Simulation summary

crystal & symmetry & method & formation energy [eV/atom] \\
\hline
rhombohedral SnSi$_8$C & R3m & DFT-r2SCAN & 0.30 \\